First-principles data

Calculations on ordered In₀.₅Al₀.₅S (1 0 0) (C2, no. 5) (5.0 Å slab) with optB88-vdW yield an IP of 5.7 eV.
With DFT-LDA, we obtain for a neutral missing oxygen atom (VO) in yttrium oxide (Y₃O) (P6₃22, no. 182) (supercell size: 24 atoms) an electronic density of states near the Fermi level (within about 0.4 eV) of 1.180 states/eV per atom.
With SevenNet-l3i5 (machine-learned potential), we obtain for cobalt magnesium aluminum silicide (Co₆Mg₃AlSi₂) (Immm, no. 71) an E_form of -0.3 eV per atom.
With HSE06 hybrid DFT, we obtain for a neutral O vacancy in Sr2TlSbO6 (R-3) (30-atom cell, from the pure elements) (remark: doubtful: it includes the strain energy of another functional's geometry) a formation energy E_f of 2.6 eV.
With PET-MAD-S 1.6 (machine-learned potential), we obtain for strontium zinc fluoride (SrZn₂F₆) (P3̄1m, no. 162) (remark: without LO-TO splitting) a highest optical phonon frequency at Γ of 447 cm⁻¹.
With MS0, we obtain for NbAsO₅ (1 0 0) (P4/n, no. 85) (9.9 Å slab) a computed direct gap Eg,dir of 2.925 eV.
With GGA-PBEsol, we obtain for the (1 1 0) face of PtAu₃ intermetallic (P4/mmm, no. 123) (6.1 Å slab) a work function of 5.5 eV.
Calculations on Ga₄Al₂PSb₃As₂ (P1, no. 1) with GGA-PBEsol (remark: doubtful: the gap is so narrow that the bands may be crossed or inverted) yield a computed energy band gap of 0.1 eV.
With r²SCAN+SOC, we obtain for the (1 0 0) face of TiNb₇ intermetallic (I4/mmm, no. 139) (6.9 Å slab) (remark: doubtful: it includes the strain energy of another functional's geometry) a surface energy γ of 2.2 J m-2.
With r2SCAN meta-GGA, we obtain for ZrTiCuAu₃ intermetallic (Imm2, no. 44) a mean separation ⟨d⟩ between titanium and its 10 closest neighbors of 2.834 angstrom.
With rev-vdW-DF2, we obtain for a (010) slab of yttrium silicide (Y₃Si) (thickness ≈ 14 Å, Lu substituted for the outermost Y) a work function of 3.0 eV.
With HSE06 hybrid DFT, we obtain for a bromine substitutional on sulfur (BrS) (site 3 of 5) in Zn₆S₅Se (Cm, no. 8) (1-in-15 replacement) a computed largest gap near EF of 2.294 eV and a computed energy separation between the highest filled and lowest empty states of 0.000 eV.
Calculations on a neutral potassium self-interstitial (Kᵢ) in potassium sodium bismuth bromide (KNa₂BiBr₆) (R3, no. 146) (supercell size: 30 atoms) with r2SCAN meta-GGA yield a maximum host-atom displacement Δr_max of 0.936 angstrom.
With PBEsol+D3(BJ), we obtain for ordered Cd₀.₆Zn₀.₄S₀.₄Se₀.₆ (112̄0) (R3m, no. 160) (6.1 Å slab) an IP of 5.8 eV.
Calculations on C substituting for P (site 1 of 2) in In2Al2NP3 (Pmm2) (1 in 12) with r²SCAN+D3(BJ) yield a substitutional energy of 2.5 eV.
Calculations on the (112̄0) face of scandium indium sulfide (Sc₂InS) (R3m, no. 160) (8.8 Å slab) with rev-vdW-DF2 yield an electronic density of states near the Fermi level (within about 0.2 eV) of 0.801 states/eV per atom.
Calculations on TaTi₃Mo₂ intermetallic (P4/mmm, no. 123) with r2SCAN meta-GGA yield an electronic density of states near the Fermi level (within about 0.4 eV) of 1.384 states/eV per atom.
With HSE06 hybrid DFT, we obtain for VW₂Ge₃Si₃ (I4mm, no. 107) (remark: doubtful: it includes the strain energy of another functional's geometry) an E_form of -0.2 eV per atom.
Calculations on a palladium substitutional on niobium (PdNb) in L12 NbRh₃ (x_Pd = 25%) with GGA-PBEsol yield an electronic density of states near the Fermi level (within about 0.4 eV) of 0.972 states/eV per atom.
With r2SCAN meta-GGA, we obtain for chromium rhodium nitride (Cr₂RhN) (P6̄m2, no. 187) a unit cell dimension a of 2.664 angstrom and a c-axis length of 6.726 angstrom.
Calculations on Pb₆S₅Te (1 1 0) (P2/m, no. 10) (7.3 Å slab) with r²SCAN+rVV10 yield a conduction band minimum below the vacuum level of 4.0 eV.
With GGA-PBEsol, we obtain for a neutral missing magnesium atom (VMg) (next to 8 Mg) in D03 Mg₃Y (32-atom simulation cell, Y-rich chemical potentials) (remark: doubtful) a formation energy E_f of 1.6 eV.
Calculations on a copper substitutional on rhodium (CuRh) in Rh₂Pd intermetallic (I4/mmm, no. 139) (1-in-18 replacement) with r2SCAN meta-GGA yield a substitutional energy of 0.0 eV.
Calculations on a (001) slab of Fe₄Al₃ intermetallic (parent-cubic {100} orientation, with a thickness of about 10 Å) with PBEsol+SOC yield a work function of 3.7 eV.